formula; symmetry; case; theory; result
ordered Zr₀.₅Ti₀.₅Ni₂Te₃; Pm; -; r²SCAN+D3(BJ); "theoretical density 6.879 g/cc; average nearest-neighbor distance 2.541 Å; a 7.309 Å; lattice parameter b 3.845 Å; unit cell dimension c 10.15 Å; conventional-cell β 105.4 deg"
CuFeCoSnGe; Pmma; -; PBEsol+SOC; magnetic moment per atom 0.25 μB per atom
TiSn₃S₃Se₅; Pm; two-dimensional structure, 2-layer slab; HSE06+D3; energy of cleavage 0.23 J m⁻²
CsKSb₃; Fmmm; neutral K vacancy, 30-atom supercell, referenced to the pure elements; PET-OMat-S (machine-learned potential); defect formation energy 1.65 eV